DFT results

r2SCAN+U gives CaCo(AsO4)F in C2/c a computed direct band gap of 3.53 eV. r2SCAN+rVV10 predicts that C$_6$H$_5$NS$_4$ in P2$_1$/c has a computed direct band gap of 2.36 eV.